Computed values

WMoO<sub>6</sub> (P4mm), +2% biaxial strain in the (001) plane by DFT-PBEsol => ε<sub>zz</sub> (z normal to the (001) plane) -1.551 %
Ba<sub>2</sub>MnFeO<sub>6</sub> (P4/mmm), +3% biaxial strain in the (001) plane by DFT-PBEsol => ε<sub>zz</sub> (z normal to the (001) plane) -2.147 %
Fe<sub>4</sub>S<sub>3</sub>Te (P4mm), +1% biaxial strain in the (001) plane by PBE+D3(BJ) => ε<sub>zz</sub> (z normal to the (001) plane) -1.028 %
LaB<sub>12</sub>Pb (P4/mmm), -1% biaxial strain in the (001) plane by DFT-PBEsol => ε<sub>zz</sub> (z normal to the (001) plane) 0.160 %
Nb<sub>5</sub>Ge<sub>3</sub> (I4/mcm), +2% biaxial strain in the (001) plane by DFT (r2SCAN) => ε<sub>zz</sub> (z normal to the (001) plane) -1.480 %
V<sub>3</sub>C<sub>2</sub>F (P-4m2), +2.4% biaxial strain in the (001) plane by DFT-PBE => ε<sub>zz</sub> (z normal to the (001) plane) -1.746 %
SrPbZr<sub>2</sub>O<sub>6</sub> (I-42m), -3% biaxial strain in the (001) plane by DFT-PBEsol => ε<sub>zz</sub> (z normal to the (001) plane) 2.022 %
Zr3GeO8 (I-42m), +0.8% biaxial strain in the (001) plane by DFT-PBE => ε<sub>zz</sub> (z normal to the (001) plane) -0.529 %
GdOBr (P4/nmm), -2% biaxial strain in the (001) plane by PBE+D3(BJ) => ε<sub>zz</sub> (z normal to the (001) plane) 4.033 %
MnCuAlSn (P4mm), +3.6% biaxial strain in the (001) plane by DFT-PBEsol => ε<sub>zz</sub> (z normal to the (001) plane) -6.422 %
Ti<sub>2</sub>Ag (I4/mmm), +1% biaxial strain in the (001) plane by DFT-PBEsol => ε<sub>zz</sub> (z normal to the (001) plane) -1.504 %
kesterite Cu<sub>2</sub>ZnSnS<sub>4</sub>, +2% biaxial strain in the (001) plane by DFT-PBEsol => ε<sub>zz</sub> (z normal to the (001) plane) -2.586 %
TaWRu3Co3 (P4mm), -0.75% biaxial strain in the (001) plane by DFT (r2SCAN) => ε<sub>zz</sub> (z normal to the (001) plane) 0.800 %
VWGe<sub>2</sub>Si<sub>2</sub> (P4/mmm), -2% biaxial strain in the (001) plane by DFT (r2SCAN) => ε<sub>zz</sub> (z normal to the (001) plane) 0.934 %
Na<sub>4</sub>SSe (P4/mmm), -2% biaxial strain in the (001) plane by DFT-PBEsol => ε<sub>zz</sub> (z normal to the (001) plane) 1.295 %
famatinite (Cu<sub>3</sub>SbS<sub>4</sub>), +1% biaxial strain in the (001) plane by DFT (r2SCAN) => ε<sub>zz</sub> (z normal to the (001) plane) -1.328 %